crystal	symmetry	system	theory	remark	result
NbTaS3Se	P3m1	-	PBEsol+DMFT	-	largest screened d-shell local moment in the paramagnetic phase 0.158 Bohr magnetons; maximum instantaneous local moment of a d shell 1.695 Bohr magnetons; quasi-particle mass in units of the bare band mass 1.069
CuO	F-43m	+2.4% uniaxial strain along [110], other dimensions held	PBEsol+DMFT	-	largest screened d-shell local moment in the paramagnetic phase 0.938 Bohr magnetons; maximum instantaneous local moment of a d shell 0.973 Bohr magnetons
CaNbNO2	P4mm	-	PBEsol+DMFT	-	largest screened d-shell local moment in the paramagnetic phase 0.053 Bohr magnetons; maximum instantaneous local moment of a d shell 1.452 Bohr magnetons
Ir2CoAl3	P-3m1	-	PBEsol+DMFT	-	largest screened d-shell local moment in the paramagnetic phase 0.313 Bohr magnetons; maximum instantaneous local moment of a d shell 1.379 Bohr magnetons; quasi-particle mass in units of the bare band mass 1.366
Al2Rh	Pmmm	-	PBEsol+DMFT	-	largest screened d-shell local moment in the paramagnetic phase 0.019 Bohr magnetons; maximum instantaneous local moment of a d shell 1.111 Bohr magnetons; quasi-particle mass in units of the bare band mass 1.047
CsRbPdS2	Imm2	-	PBEsol+DMFT	-	largest screened d-shell local moment in the paramagnetic phase 0.013 Bohr magnetons; maximum instantaneous local moment of a d shell 0.789 Bohr magnetons
ReRhCoSi	F-43m	-	PBEsol+DMFT	-	largest screened d-shell local moment in the paramagnetic phase 0.727 Bohr magnetons; maximum instantaneous local moment of a d shell 1.514 Bohr magnetons; quasi-particle mass in units of the bare band mass 1.632
C40 CrSi2	-	under 15 GPa	PBEsol+DMFT	-	largest screened d-shell local moment in the paramagnetic phase 0.028 Bohr magnetons; maximum instantaneous local moment of a d shell 1.777 Bohr magnetons
Ca2RhAgN	P4/mmm	-	PBEsol+DMFT	-	largest screened d-shell local moment in the paramagnetic phase 0.051 Bohr magnetons; maximum instantaneous local moment of a d shell 1.153 Bohr magnetons; quasi-particle mass in units of the bare band mass 1.047
MgHfNi2	Immm	-	PBEsol+DMFT	-	largest screened d-shell local moment in the paramagnetic phase 0.076 Bohr magnetons; maximum instantaneous local moment of a d shell 0.993 Bohr magnetons; quasi-particle mass in units of the bare band mass 1.207
Mn2CoSn	F-43m	-	PBEsol+DMFT	-	largest screened d-shell local moment in the paramagnetic phase 3.561 Bohr magnetons; maximum instantaneous local moment of a d shell 3.710 Bohr magnetons
Hf3VCN3	I4mm	-	PBEsol+DMFT	not the ground state	largest screened d-shell local moment in the paramagnetic phase 2.031 Bohr magnetons; maximum instantaneous local moment of a d shell 2.478 Bohr magnetons
CoMo3	Immm	-	PBEsol+DMFT	-	largest screened d-shell local moment in the paramagnetic phase 0.859 Bohr magnetons; maximum instantaneous local moment of a d shell 1.761 Bohr magnetons; quasi-particle mass in units of the bare band mass 1.948
Pd2AsTe	P-6m2	-	PBEsol+DMFT	-	largest screened d-shell local moment in the paramagnetic phase 0.025 Bohr magnetons; maximum instantaneous local moment of a d shell 0.781 Bohr magnetons; quasi-particle mass in units of the bare band mass 1.030
TaRuAl	I4mm	lattice parameters set to MoRuAl values	PBEsol+DMFT	-	largest screened d-shell local moment in the paramagnetic phase 0.033 Bohr magnetons; maximum instantaneous local moment of a d shell 1.434 Bohr magnetons; quasi-particle mass in units of the bare band mass 1.040
TiPt2Ni	P4/mmm	-	PBEsol+DMFT	-	largest screened d-shell local moment in the paramagnetic phase 0.091 Bohr magnetons; maximum instantaneous local moment of a d shell 1.567 Bohr magnetons; quasi-particle mass in units of the bare band mass 1.190